First-principles data

Q: What does r²SCAN give for the (010) surface of Nb2O5 (space group Pmmn) (6.4 Å film)?
A: The CBM depth below vacuum is 3.74 eV.
Measurements on Nb2O5 (phase not stated) find an electron affinity of 4.25 eV (from conduction band minimum versus vacuum).

Q: What does WC give for a neutral tungsten monovacancy (V_W) in WO₃ (space group P4/mmm, #123) (32-atom supercell at +2% (001) epitaxial strain)?
A: The net spin magnetic moment per cell is 5.909 Bohr magnetons and the largest atomic spin magnetic moment is 0.747 Bohr magnetons.